| Crystal | Space group | Method | Remark | Result |
|---|---|---|---|---|
| WMoS4 | Cmm2 | r2SCAN + spin-orbit coupling | The undoped crystal's own electrons and holes change the coefficient by 10 μV/K or more up to 10¹⁸ per cm³ at 900 K, and the second set's often at heavier doping and lower temperature too. Those values hang on the gap, and on giving electrons and holes the same relaxation time. r2SCAN usually makes a gap too narrow. HSE06 gives these bands a gap of 1.49 eV | conductivity-to-relaxation-time ratio (undoped, a direction, 600 K) 0.00025 ×10¹⁸ per Ω m s; conductivity-to-relaxation-time ratio (undoped, a direction, 900 K) 0.015 ×10¹⁸ per Ω m s; b-axis electrical conductivity per relaxation time σ/τ of the undoped material at 600 K 0.00019 ×10¹⁸ per Ω m s; b-axis electrical conductivity per relaxation time σ/τ of the undoped material at 900 K 0.011 ×10¹⁸ per Ω m s; intrinsic σ/τ along c at 600 K 0.00022 ×10¹⁸ per Ω m s; intrinsic σ/τ along c at 900 K 0.014 ×10¹⁸ per Ω m s |
| Cu2C5NH4SCl | Pc | r²SCAN | - | elastic modulus c46 -4.8 GPa |